DFT results

## an O vacancy near the interface of SiO2 on Si0.5Ge0.5(001) strained to Si, 3.0 Å into the amorphous SiO2 from interface 2, at a site bonded to 2 Si
hybrid DFT (HSE06) results
remark: one site in one model
net spin polarization N↑ − N↓ in charge state 0: 0.00 μ_B
closest Si–Si distance across the vacancy at charge 0: 2.63 angstrom

## first intermediate in the aqueous cleavage of the In-O bond of In(OH)2(H2O)-OSi(OH)3 (a cluster model of a silicate of In) by F⁻, 3 further explicit waters, etchant at 1 mol/L, a path on which the metal first binds the new group; at this point: with the bond whole and a new group other than water on the metal
ωB97M-V/SMD//B3LYP-D4 results
Wiberg bond order (WBO) of the indium–oxygen bond to the leaving group: 0.43
intrinsic atomic orbital partial charge on the central indium atom: 1.60 e
IAO atomic charge on the departing O atom: -1.07 e
Wiberg bond order (WBO) of the new indium–fluorine bond: 0.35

## H:In<sub>0.5</sub>Ga<sub>0.5</sub>P(001)-2×2, reaction Al(CH3)3(g) + H* → Al(CH3)2* + CH4(g) (exchange with a surface group; the molecule's C atom bonds to the surface group's H atom, and the rest of the molecule stays on the surface) at a surface P atom, one H adsorbed on each dimer, 1.28 nm² slab cell
rev-vdW-DF2//r2SCAN+rVV10 results
remark: not checked against measurements; one random arrangement of the alloy
activation barrier relative to the adsorbed state: 0.82 eV
apparent activation energy (TS relative to the separated reactants): -0.20 eV
energy barrier of the reverse surface reaction, from adsorbed products: 0.92 eV

## AlCp adsorbed on Al-terminated RuAl(100)
r2SCAN+rVV10//rev-vdW-DF2 results
remark: the same calculation in rev-vdW-DF2 missed its lab check
formation energy (against AlCp(g)): -0.99 eV
formation energy referenced to solid Al and gas-phase CH<sub>4</sub> and H<sub>2</sub>: 6.76 eV

## CHCHCHCHC(C)O(a) → CCHCHCHC(C)O(a) + H(a) on the Ir(211) facet
optB88-vdW//rev-vdW-DF2 results
remark: the same calculation in rev-vdW-DF2 missed its lab check
activation energy from the adsorbed reactant: 0.87 eV

## aqueous conversion of [In(C4H3O4)(OH)(H2O)4]⁺ (octahedral, singlet, ligand bound by 1 carboxyl O, protonated at carboxyl O) to [In(C4H3O4)(OH)(H2O)5]⁺ (pentagonal bipyramidal, singlet, ligand bound by 1 carboxyl O, protonated at carboxyl O), balanced by liquid water; ligand, in any protonation state: maleate
PBE0-D3(BJ)/SMD//B3LYP-D4 with no outer waters results
remark: not checked against measurements
standard ΔG at 25 °C: 19.1 kJ mol⁻¹

## a-SiO<sub>2</sub> slab with 4.1 surface OH per nm², (cyclopentadienyl)tris(dimethylamido)hafnium adsorbed on a full inhibitor layer of benzotriazole (bound by benzotriazole + OH* → C6H4N3* + H2O; 2.1 per nm²), less one molecule per cell,, 1.45 nm² of surface per supercell
transition-state theory on ωB97M-V//r2SCAN+rVV10 results
remark: not checked against measurements; one patch of a glass that a learned potential made; the reference layer relaxed to a lower form; the slab has a lower form; with estimated vibrations
activation energy for molecular desorption from the Arrhenius equation at 250 °C: 0.99 eV
log10 k<sub>des</sub> (k<sub>des</sub> in s⁻¹) for desorption of the intact molecule at 150 °C: 7.3
log10 k<sub>des</sub> (k<sub>des</sub> in s⁻¹) for desorption of the intact molecule at 250 °C: 9.6
log10 k<sub>des</sub> (k<sub>des</sub> in s⁻¹) for desorption of the intact molecule at 350 °C: 11.1

## amorphous InGaZnO_x (In/Ga/Zn molar ratio 3/2/1), In atom (neighbours O at 2.04, 2.07, 2.14 and 2.14 Å; H at 2.43 Å; nearest metal Ga at 3.25 Å; 2.43 Å from the defect) at interstitial H (charge 0; as H on metal; nearest metals Ga at 1.9 Å, In at 2.4 Å, In at 2.5 Å, In at 2.6 Å and Ga at 2.9 Å)
HSE06 on r2SCAN geometries results
remark: a learned potential made the glass; this form is never the stable one in HSE06
atomic s spin population ρ<sub>s</sub> in the PAW sphere: -0.005 electrons
p contribution to the atom's net spin in its projector augmented-wave (PAW) sphere: -0.005 electrons
atomic d spin population ρ<sub>d</sub> within the PAW radius: 0.002 electrons

## Y<sub>4</sub>RuCd [F-43m], r2SCAN-relaxed structure
LAK results
ballistic conductance per unit area across the (001) plane: 0.111 ×10¹⁵ S/m²
ballistic conductance per unit area across the (110) plane: 0.112 ×10¹⁵ S/m²
ballistic conductance per unit area across the (111) plane: 0.112 ×10¹⁵ S/m²

## SiO<sub>2</sub> (nitrided) on SiC (4H polytype, (11-20) plane), C atom (bonded to 1 H at 1.08 Å and 3 Si at 1.86 to 1.87 Å; bonded to the added H; 3.9 Å into the 4H-SiC from the interface) at a Si vacancy with added 4 H (charge 0; 1.9 Å into the 4H-SiC from the interface) in a stack
HSE06 ΔSCF results
remark: atoms' shifts narrowly missed their lab check; one small model of the interface
C 1s CLS vs. the mean BE inside defect-free 4H-SiC: -0.05 eV

## sphalerite ZnSe, Sn<sub>Se</sub> center
r2SCAN with HSE06 band edges results
remark: a further charge may be stable
most positive stable charge state: 4 e

## perovskite compound SrTiO<sub>3</sub>, biaxially strained (001) film, ε = -0.5%, Cm structure, pseudocubic axes a<sub>pc</sub> ≤ b<sub>pc</sub>
DFT (PBEsol) results
remark: not checked against measurements; functionals disagree on whether it's polar; its symmetry isn't settled; omits the quantum motion that keeps real SrTiO3 non-polar
avg. Ti polar shift ∥ a: 0.027 angstrom
average polar displacement of Ti along b: 0.000 angstrom
average polar displacement of Ti along c: 0.061 angstrom